[CCSD(T)//ωB97X-D3(BJ)] gaseous GaO(OH), name: hydroxooxogallium (remark: not checked against measurements): ionization energy without geometry relaxation = 10.35 eV, IP_ad = 10.11 eV, vertical first electron affinity = 0.60 eV, electron affinity (adiabatic) = 1.22 eV
[RPBE-D3//r2SCAN+rVV10] HBr adsorbed on amorphous Si3N4 with 4.3 NH2 and 4.3 NH per nm², coverage 0.86 per nm², intact (remark: not checked against measurements; one small patch, and a learned potential made the glass; the surface is metastable, as it has a lower form; at best metastable, as a reacted form is lower in r2SCAN+rVV10): binding energy to the surface (negative if bound) = -0.35 eV
[transition-state theory on ωB97M-V//r2SCAN+rVV10] amorphous SiO2 with 4.1 OH/nm², MoO2Cl2 adsorbed on a full inhibitor layer of acetic acid (bound by AcOH + OH* → C2H3O2* + H2O; 3.4 per nm²), less one molecule per cell,, 1.45 nm² surface unit cell (remark: not checked against measurements; one patch of a glass that a learned potential made; the slab has a lower form; with estimated vibrations): Arrhenius desorption activation energy of the intact molecule at 400 °C = 0.86 eV, log10[k_des,mol (s⁻¹)] at 250 °C = 9.3, log10[k_des,mol (s⁻¹)] at 400 °C = 11.2, log10[k_des,mol (s⁻¹)] at 550 °C = 12.3
[harmonic transition-state theory on RPBE//rev-vdW-DF2] reaction Al(hfac)(CH3)* → Al(CH3)* + hfac* on Rh(211), hfac: hexafluoroacetylacetonate: 200 °C forward rate constant, log10(k/s⁻¹) = 2.7, 300 °C forward rate constant, log10(k/s⁻¹) = 4.7, 400 °C forward rate constant, log10(k/s⁻¹) = 6.1, log10 of the reverse rate coefficient in s⁻¹ per surface site at 300 °C, for unit coverages of the reacting species = 10.5
[transition-state theory on rev-vdW-DF2//r2SCAN+rVV10] clean (111) facet of Cu, reaction SiMe3Cl → C3H8ClSi* + H* (by C-H scission; SiMe3Cl = chlorotrimethylsilane), lateral cell area 0.88 nm², under 10 Pa of gas (remark: this method missed its lab check on sticking probabilities; assumes that the H is carried off): log10(net TOF / s⁻¹) at 150 °C, without competing reactions = -10.7, log10(net TOF / s⁻¹) at 250 °C, without competing reactions = -8.5, log10(net TOF / s⁻¹) at 350 °C, without competing reactions = -7.0, log10(net TOF / s⁻¹) at 450 °C, without competing reactions = -5.9
[DD-PBE0] fluorine-on-oxygen substitutional defect in amorphous indium-gallium-zinc oxide (In:Ga:Zn molar ratio of 10:1:1) (remark: a learned potential made the glass; not checked against measurements): standard deviation over sites of the reaction energy for filling the O vacancy from ½F2 (charge +2 when empty, +1 when filled, Fermi level at the CBM) = 0.37 eV
[transition-state theory on optB88-vdW//r2SCAN+rVV10] AlN(0001), with NH2 on three in four of the top Al atoms and NH3 on the rest, tricarbonyl(cycloheptatriene)molybdenum adsorbed, 1.00 nm² cell, gas at 10 Pa (remark: not checked against measurements; the polar slab has an unscreened field): log₁₀ of the equilibrium fractional surface coverage of the undissociated molecule at 250 °C, reactions excluded = -6.7
[ωB97X-D3(BJ)] gaseous B(vinyl)⁻, doublet, anion of: vinylboron: q_Hirshfeld(B) = -0.45 e, q_Hirshfeld(vinyl) = -0.55 e, unpaired spin population on boron from Hirshfeld analysis = 0.41, sum of Hirshfeld atomic spin populations over the vinyl ligand = 0.59
[PBEsol (partly with r2SCAN force constants) + T-matrix and Boltzmann transport] wurtzite GaN, erbium incorporated on the gallium sublattice, charge state 0, 1×10²⁰ defects per cm³ (remark: the same calculation in r2SCAN missed its lab check; from a small supercell, whose images affect the defect strongly): mode-averaged phonon scattering rate at 1 THz due solely to defect-induced mass disorder = 0.11 ns⁻¹, mode-averaged phonon scattering rate at 1.5 THz due solely to defect-induced mass disorder = 0.66 ns⁻¹, mode-averaged phonon scattering rate at 2 THz due solely to defect-induced mass disorder = 2.9 ns⁻¹, mode-averaged phonon scattering rate at 3 THz due solely to defect-induced mass disorder = 51 ns⁻¹, mode-averaged phonon scattering rate at 4 THz due solely to defect-induced mass disorder = 69 ns⁻¹, mode-averaged phonon scattering rate at 6 THz due solely to defect-induced mass disorder = 29 ns⁻¹
[r2SCAN-D4//ωB97X-D3(BJ)] gaseous AlMe2(NH3), name: amminedimethylaluminium (remark: not checked against measurements): ionization energy without geometry relaxation = 5.95 eV, IP_ad = 5.00 eV, vertical first electron affinity = 0.06 eV, electron affinity (adiabatic) = 0.18 eV, anion vertical detachment energy = 0.35 eV
[r2SCAN-D4//ωB97X-D3(BJ)] the gas-phase dissociative ionization e⁻ + ZrCl3(NEt2) → ZrCl2(NEt2) + Cl⁺ + 2 e⁻ (remark: not checked against measurements): E_th (thermochemical, 0 K) = 18.07 eV
[PBEsol] Al0.83Sc0.17N, layered hexagonal, buckling suppressed by constraint, Y dopant on 12.5% of cation sites, relaxed lattice parameters and positions (zero stress), one Al34Sc8Y6N48 SQS, no configurational averaging (remark: not checked against measurements): relative energy (wurtzite phase = 0) = 102.3 meV per formula unit
[B2GP-PLYP-D3(BJ)//ωB97X-D3(BJ)] gas-phase dissociative electron attachment e⁻ + SnMe(SiH3) → Sn(SiH3)⁻ + CH3 (remark: not checked against measurements): E_th (thermochemical, 0 K) = 0.76 eV
[PBEsol] H-terminated Si(001)-(2×1), band of the rock of BH2 bonded to two Si (one mode per cell) at the reacting site after the step BH3(g) + H* → BH2* + H2(g) (at a surface Si atom), 2.4 nm² supercell (remark: not checked against measurements; the product may have lower forms): surface-normal component of the infrared intensity per cell = 0.0 km/mol
[PBE0-D3(BJ) on a saddle from the learned potential OrbMol-v2] gas-phase oxidative addition of CH3OH to CuCl to form CuH(CH3O)Cl (remark: not checked against measurements; DFT didn't confirm this saddle): electronic energy of the singlet transition state relative to the separated reactants = 113.9 kJ/mol
[transition-state theory on rev-vdW-DF2//r2SCAN+rVV10 (no better than guessing on published processes)] clean Cu(111) versus β-Si3N4(0001) with surface densities of 6.0 nm⁻² OH and 6.0 nm⁻² NH, initial uptake of tetrakis(tert-butoxo)hafnium with no inhibitor, p_precursor = 10 Pa (remark: this method missed its lab check on sticking probabilities; first steps on ideal surfaces, not a film's selectivity; the slab has a lower form; this approach missed its lab check on selectivity): orders of magnitude in uptake-rate ratio, Cu(111) over hydroxylated Si3N4, at 150 °C = 1.1